Computed values

formula, symmetry, case, functional, result
rhombohedral BiBr₆InK₂, R3, -, DD-RSH-CAM, computed lowest direct band-gap energy E_dir 2.433 eV
tetragonal Br₂Cl₄Rb₂Te, I4/mmm, "ε_[110] = -0.8%, uniaxial", RS-DDH, computed lowest direct band-gap energy E_dir 4.221 eV
monoclinic Al₂BCu₄InS₈, C2, "biaxially strained by +1% in the (001) plane, cell otherwise fixed", HSE06 hybrid DFT, computed lowest direct band-gap energy E_dir 2.595 eV
orthorhombic Hf₂O₆PbSr, Imm2, -, HSE06 hybrid DFT, computed lowest direct band-gap energy E_dir 4.921 eV; median ħω of optical transitions 8.934 eV
monoclinic C₅RuSe₅, C2/c, -, evGW0@r2SCAN, computed lowest direct band-gap energy E_dir 2.481 eV
cubic cesium silver bismuth chloride, -, -2.25% isotropic strain within the (001) plane, GLLB-SC, computed lowest direct band-gap energy E_dir 4.125 eV
Mg3Ga2O6, R3m, on the lattice of Mg3In2O6, evGW@r2SCAN, computed lowest direct band-gap energy E_dir 3.945 eV
tetragonal carbon diselenide, P4₂/mnm, -, HSE06+D3, computed lowest direct band-gap energy E_dir 3.254 eV; stiffness matrix element C11 2.76 GPa; stiffness matrix element C12 2.77 GPa; stiffness matrix element C13 2.48 GPa; stiffness matrix element C33 3.89 GPa; stiffness matrix element C44 0.92 GPa
6H-Ba₄O₉Ta₂, P6₃/m, at 8 gigapascals, r2SCAN meta-GGA, computed lowest direct band-gap energy E_dir 4.658 eV
tetragonal AsBa₂BiCa₂S, I4mm, with the lattice vectors of Ba₂Ca₂SbBiS, SOGGA, computed lowest direct band-gap energy E_dir 0.422 eV
CdZn4S3Se2, I-4m2, -, DD-r2SCANH, computed lowest direct band-gap energy E_dir 2.857 eV
tetragonal Ba₄BiITe₂, I4/mmm, -, HSE06 hybrid DFT, computed lowest direct band-gap energy E_dir 1.152 eV; orientationally averaged effective hole mass (harmonic average) 0.376 m_0